Calculated properties

According to HSE06 hybrid DFT, SnClF [Pnma, no. 62] has a calculated Eg (direct) of 4.28 eV.
According to HSE06 hybrid DFT, beryllium zinc phosphide (BeZn2P2) [I-42d, no. 122] has a calculated Eg (direct) of 1.60 eV, a ρ_calc of 3.98 g/cm^3 and a decomposition energy (negative if stable) of 67 meV/atom.
According to HSE06 hybrid DFT, Heusler Ru2TiSn has a calculated Eg (direct) of 0.72 eV.
According to HSE06 hybrid DFT, Y2Ti3O9 [Cc] has a calculated Eg (direct) of 3.91 eV.
At the HSE06 hybrid DFT level, SnCO3 [R3m, no. 160] shows a calculated Eg (direct) of 4.41 eV and a calculated band gap with SOC of 4.22 eV.
According to HSE06 hybrid DFT, thallium barium bromide (Tl2BaBr4) [Pmmn, no. 59] has a calculated Eg (direct) of 3.24 eV.
According to HSE06 hybrid DFT, silver magnesium scandium bromide (AgMgScBr6) [P312, no. 149] has a calculated Eg (direct) of 3.68 eV.
At the HSE06 hybrid DFT level, Li4H3F [P3m1, no. 156] shows a calculated Eg (direct) of 5.59 eV and a ρ_calc of 1.05 g/cm^3.